Calculated properties

According to r²SCAN, an In atom (bonded to 7 O; to 6 O without the defect; 3.11 Å from the defect) at interstitial H (charge +1; as a hydroxyl; nearest metals Zn at 2.5 Å, In at 2.6 Å, In at 2.6 Å, In at 2.7 Å and Ga at 2.9 Å) in low-density amorphous InGaZnO4 (5.53 g/cm³) (remark: not checked against measurements; a learned potential made the glass; without the cell's charged background, about 0.2 eV higher per unit of positive charge; with the core hole its sign may differ) has an initial-state chemical shift of the In 1s binding energy from its mean in the defect-free film of 0.23 eV and an initial-state chemical shift of the In 1s XPS binding energy from the same atom's defect-free value of 0.04 eV.